Simulation summary

Ti$_3$W$_2$B$_4$ [Immm] | DFT-r2SCAN | bulk elastic modulus 256 GPa
HfTa$_5$Ni$_6$Al$_6$ [Cm] | DFT-r2SCAN | bulk elastic modulus 191 GPa
L12 FeNi$_3$ | DFT-r2SCAN | bulk elastic modulus 211 GPa
Zn$_2$GaTaN$_4$ [I-42m] | DFT-r2SCAN | bulk elastic modulus 175 GPa
Th$_4$Cr$_2$Co$_2$Si$_6$CSe$_2$ [I4/mmm] | DFT-r2SCAN | bulk elastic modulus 122 GPa
Nb2PS [P-6m2] | DFT-r2SCAN | bulk elastic modulus 189 GPa
Ti$_3$Ta$_5$C$_4$ [P2$_1$] | DFT-r2SCAN | bulk elastic modulus 234 GPa
Hf6NiGaSb [P-6] | DFT-r2SCAN | bulk elastic modulus 132 GPa
Sc$_6$Ga$_2$C [Fm-3m] | DFT-r2SCAN | bulk elastic modulus 80 GPa
HfTa$_3$Ni$_3$Al$_5$ [Cm] | DFT-r2SCAN | bulk elastic modulus 176 GPa
Ta3CN2 [P-62m] | DFT-r2SCAN | bulk elastic modulus 339 GPa
TiV$_8$Zn$_3$Ga$_2$C$_4$ [P-6m2] | DFT-r2SCAN | bulk elastic modulus 169 GPa
Hf$_2$ReAl [P4/mmm] | DFT-r2SCAN | bulk elastic modulus 163 GPa
MnFeCoPt [F-43m] | DFT-r2SCAN | bulk elastic modulus 178 GPa
TiWC$_2$ [P4/mmm] | DFT-PBEsol | bulk elastic modulus 340 GPa
Ca$_2$Bi$_2$O$_7$ [P3$_1$21] | DFT-r2SCAN | bulk elastic modulus 118 GPa
PtAlSbO$_6$ [P4$_2$nm] | DFT-r2SCAN | bulk elastic modulus 238 GPa
Mo$_5$B$_6$ [Cmmm] | DFT-r2SCAN | bulk elastic modulus 324 GPa
SiO$_2$ [I-42d] | DFT-r2SCAN | bulk elastic modulus 26 GPa [experimental value: SiO2 (amorphous, fused silica): bulk modulus = 36.6 GPa]
MgHf6B8C3 [P-3m1] | r²SCAN+rVV10 | bulk elastic modulus 219 GPa
In$_3$ClF$_2$ [P4/nmm] | r²SCAN+rVV10 | bulk elastic modulus 19 GPa
Li$_2$TaIr$_4$Al [P4/mmm] | DFT-r2SCAN | bulk elastic modulus 221 GPa
K3Mo4O12 [Im-3m] | DFT-r2SCAN | bulk elastic modulus 215 GPa
Ta2N3F [Amm2] | DFT-r2SCAN | bulk elastic modulus 168 GPa
LaPtAlO [P4/nmm] | DFT-PBEsol | bulk elastic modulus 77 GPa
InAl3N4 [I-42m] | r²SCAN+rVV10 | bulk elastic modulus 193 GPa
Ta4NiP [I422] | DFT-r2SCAN | bulk elastic modulus 242 GPa
DyAl2Si [Cmcm] | DFT-r2SCAN | bulk elastic modulus 89 GPa
Ti$_4$W$_2$O [Fd-3m] | DFT-r2SCAN | bulk elastic modulus 188 GPa
RaLaFe2O5 [Pmma] | r²SCAN+U | bulk elastic modulus 130 GPa
Zr$_{13}$Be$_4$B$_{22}$ [P-6] | DFT-r2SCAN | bulk elastic modulus 222 GPa
ordered TlCuZr$_{0.5}$Ti$_{0.5}$Te$_3$ [C2/m] | DFT-r2SCAN | bulk elastic modulus 33 GPa